1. Sb4Te3 (space group R-3m, #166): DFT-PBE formation energy per atom -0.09 eV atom⁻¹
2. nickel palladium silicide (NiPdSi) (space group P4/nmm, #129), non-spin-polarized: DFT-r2SCAN formation energy per atom -0.65 eV atom⁻¹
3. Eu2H2Se (space group P-3m1, #164): DFT-PBE formation energy per atom -1.15 eV atom⁻¹
4. potassium ruthenium tantalum oxide (K2RuTaO6) (space group P4/mmm, #123): DFT-r2SCAN formation energy per atom -2.15 eV atom⁻¹